Within DFT-HSE06, Sr4PbO5 (space group C2/m) is found to have a calculated E<sub>g</sub> of 3.9 eV.